InTlS [P31m, trigonal], (10$\bar{1}$0) facet; RPBE (remark: relaxed again to a c axis 8% longer than its try's); adsorption energy of CO by RPBE -0.03 eV
Ni$_{4}$Si [I4/m, tetragonal], (121) facet; RPBE; adsorption energy of CO by RPBE -1.70 eV